Calculated properties

Q: What does RPBE//rev-vdW-DF2 give for the CH3N(C)CH2CNCH/Co(0001) adsorption system (remark: the same calculation in rev-vdW-DF2 missed its lab check)?
A: The formation energy taking CH4(g), NH3(g) and H2(g) as reference states is 9.10 eV.